An ordered monolayer of the aminosilane C8H21NSi (O-H* + R-SiMe2(NMe2) → O-SiMe2R* + HNMe2, R = butyl) on Si(111), with one OH on each top Si atom (2.61 molecules per nm², 1 per cell) was studied in rev-vdW-DF2, where its number of gauche torsions along the tails, N_g equals 0 per cell, its average number of bonds to the surface equals 1 per molecule and its length of the bond between the molecule's silicon atom and the surface oxygen atom equals 1.68 angstrom.
The (H(i) + Y(Zr)) complex in ordered Hf0.5Zr0.5O2 (Pc, No. 7) (polar orthorhombic phase, Hf and Zr in alternate (001) planes, charge +1, spin 1/2, about C1 symmetry, nucleus: O with 2 Hf at 2.10 to 2.15 Å, 1 O at 2.34 Å and 1 Y at 2.40 Å, with the most spin) was studied in DFT-HSE06 (remark: a lower, rearranged state exists), where its atomic p spin population ρ_p (PAW sphere) equals 0.509 electrons.
Within r²SCAN on HSE06 geometries, Ca on Al's site next to Cl on O's site in alpha-Al2O3 (R-3c) (charge +2, spin 1, about C1 symmetry, nucleus: O with 3 Al at 1.88 to 1.95 Å, 1 O at 2.13 Å and 1 Ca at 2.18 Å, 5.85 Å from the atom with the most spin) is found to have a ¹⁷O quadrupole coupling constant of -6.37 MHz and a Voronoi atomic spin population ρ of 0.418 electrons.
polar orthorhombic (Pca21) Hf0.5Zr0.5O2 with La on 3.12% of the cation sites and P on 3.12% of the cation sites (stress-free, one quasi-random Hf15Zr15LaPO64 cell, single domain, axis 1 the long one and 3 along the polarization as counted from fluorite) was studied in DFT (LDA) (remark: not checked against measurements), where its piezoelectric stress constant e33 equals -1.44 C/m2, its piezoelectric stress constant e31 equals -1.22 C/m2, its piezoelectric stress constant e32 equals -1.31 C/m2, its piezoelectric stress constant e15 equals -0.06 C/m2 and its piezoelectric stress constant e24 equals 0.77 C/m2.
Within DFT-r2SCAN, Re (P63/mmc) (in tension along [0001], other stresses relaxed) (remark: in r2SCAN the structure is unstable, or nearly so, even before it's strained) is found to have an interatomic distance for the most elongated Re–Re neighbor pair under 12.5% tensile strain of 2.953 angstrom, an interatomic distance for the most elongated Re–Re neighbor pair under 15% tensile strain of 2.998 angstrom, an interatomic distance for the most elongated Re–Re neighbor pair under 17.5% tensile strain of 3.043 angstrom, an interatomic distance for the most elongated Re–Re neighbor pair under 20% tensile strain of 3.089 angstrom, an interatomic distance for the most elongated Re–Re neighbor pair under 22.5% tensile strain of 3.135 angstrom and an interatomic distance for the most elongated Re–Re neighbor pair under 25% tensile strain of 3.181 angstrom.
Within optB86b-vdW on r²SCAN geometries, solute Si atoms in Al3Ru2 (I4/mmm, No. 139) (rich limits set by the pure elements or spontaneous vacancies, ignoring other compounds) (remark: the same calculation in r2SCAN missed its lab check; may not be converged with the cell's size; this route is in doubt) is found to have a Ru-rich equilibrium activation enthalpy of diffusion via V_Ru, with its most stable site as the zero of energy of 7.73 eV and a Q (V_Ru mechanism, equilibrium, Al-rich, from the most stable site) of 3.28 eV.
Within RPBE on rescaled r²SCAN geometries, a freestanding (0001) thin film (t = 0.55 nm) of dipalladium silicide (Pd2Si) (P-62m, No. 189) (3 atomic layers, both faces Pd/Si-terminated and cut 1.75 Å above the next Pd/Si layer, 300 K, current along [11-20]) (remark: not checked against measurements) is found to have a width-normalised Sharvin conductance G_Sh/W of 5.76 G₀/nm, a ballistic Landauer conductance per cross-sectional area G/A of 0.808 ×10¹⁵ S/m², a (G_bal/A)/(G_bal/A)_bulk of 2.25 and a (σ/τ)/(σ/τ)_bulk at equal constant τ of 1.47.
single Si atom on free-standing h-BN (monolayer), divacancy (where it lands) was studied in HSE06-D3(BJ) on r²SCAN+rVV10 geometries, where its calculated occupied–unoccupied gap at the Brillouin-zone centre (70-atom periodic sheet) equals 3.21 eV.
An O atom (bonded to 1 In and 3 Zn; 3.28 Å from the defect) at an O vacancy holding one H (charge -1; as H on metal; the missing O was bonded to 5 Zn; nearest metals Zn at 1.8 Å, Zn at 1.9 Å, Zn at 2.1 Å, Zn at 2.2 Å and Zn at 2.3 Å) in amorphous In-Zn oxide (In:Zn = 1:2) was studied in DFT-r2SCAN (remark: such values missed their lab check; a learned potential made the glass; it may ionize in a larger cell; metals trap two of the electrons, and in HSE06 such forms are almost never as stable as charge +1), where its nuclear quadrupole coupling constant C_Q of ¹⁷O equals -1.60 MHz and its quadrupole asymmetry parameter η equals 0.24.
Within r²SCAN+rVV10, the reaction (O)2Zr(NMe2)2* + H2O → (O)2Zr(NMe2)(OH)* + HNMe2 (co-reactant's ligand exchange; following O-H* + Zr(NMe2)4 → O-Zr(NMe2)3* + HNMe2 and then O-H* + O-Zr(NMe2)3* → (O)2Zr(NMe2)2* + HNMe2; the grafted Zr is bonded to two O and one OH of the surface) on amorphous SiO2 with 4.1 OH per nm² (1.45 nm² cell) (remark: one patch of a glass that a learned potential made; charges from the smooth valence density) is found to have an atoms-in-molecules (Bader) charge on the reacting zirconium in the activated complex of 2.53 e and an atoms-in-molecules (Bader) charge on the reacting nitrogen in the activated complex of -1.30 e.
An O atom (bonded to 2 In and 2 Ga; 3.91 Å from the defect) at interstitial H (charge +1; as a hydroxyl; nearest metals Ga at 2.4 Å, Ga at 2.4 Å, Ga at 2.7 Å, In at 3.1 Å and Ga at 3.1 Å) in amorphous In-Ga-Zn-O (In:Ga:Zn = 1:4:1) was studied in DFT-r2SCAN (remark: not checked against measurements; a learned potential made the glass; without the cell's charged background, about 0.2 eV higher per unit of positive charge; with the core hole its sign may differ), where its initial-state O 1s core-level shift (CLS) from the mean O binding energy in the defect-free film equals 0.11 eV and its initial-state contribution to the O 1s binding energy shift, referenced to the same atom with no defect present equals 0.14 eV.
Within DFT-r2SCAN, Ca diffusing by the vacancy mechanism in tantalum disilicide (TaSi2) (P6_222, No. 180) (on Si's site, paired with a vacancy of Si) (remark: not checked against measurements; activation energies built on it missed their lab check) is found to have a migration barrier E_m (∥ [001]) of 2.08 eV, an upper bound on the migration barrier for three-dimensional diffusion of 2.40 eV and a peak energy of the highest impurity–vacancy exchange step, measured from the most strongly bound impurity–vacancy pair of 1.90 eV.
Within ωB97X-D3(BJ), the gas-phase ligand exchange Ta(CH3O)5 + AlCl3 → Ta(CH3O)4Cl + Al(CH3O)Cl2 is found to have a d(Ta-O) for the reacting bond of reactant 1 of 1.92 angstrom, a Mayer bond order of the reacting Ta-O bond in the first reactant of 1.05, a Hirshfeld partial charge on the Ta atom of the first reactant of 0.87 e, a length of the reacting Al–Cl bond in the second reactant of 2.07 angstrom, a Mayer's bond order for the reacting aluminum-chlorine bond in the second-listed reactant of 1.27 and a charge on the aluminum centre in the second reactant by Hirshfeld partitioning of 0.54 e.
one Cs atom on free-standing monolayer 1H-WSe2 with two neighbouring Se vacancies in the upper face (where it lands from above) was studied in r²SCAN+rVV10, where its q_Bader(Cs) equals 0.86 e, its m_Hirshfeld(Cs) equals 0.01 μ_B, its total spin moment M_tot equals 1 μ_B, its nearest-neighbor Cs–Se distance equals 3.67 angstrom and its nearest-neighbor Cs–W distance equals 4.13 angstrom.
The reaction Si-O + NH3 → Si-NH2 + H-O of one molecule with one Si-O bond in glassy ZrSiO4 (at one 1.64 Å bond picked for a low transition state, with the attacked Si bonded to 4 O, and the leaving O to 1 Si and 2 Zr at angles of 100° and 137° to the bond) was studied in r²SCAN+rVV10 (remark: barely checked against measurements; a learned potential made the glass; other bonds change too; probably about 0.2 eV too low, to judge by coupled cluster on molecules; the search is unsure in glasses with a metal), where its energy of the activated complex relative to the free gas and the bare glass equals 0.17 eV.
Within DFT-HSE06, Gd–Ti co-doped polar o-phase Hf0.5Zr0.5O2 (Pca2_1) with Gd on 6.25% and Ti on 3.12% of cation sites, compensated by vacancies on 1.56% of O sites (stress-free, one quasi-random Zr15Hf14Gd2TiO63 cell, single domain, axis 1 the long one and 3 along the polarization as counted from fluorite) (remark: not checked against measurements; uncertain, as one strain is very soft; functionals disagree widely) is found to have a piezoelectric strain coefficient d33 of -3.3 pm/V.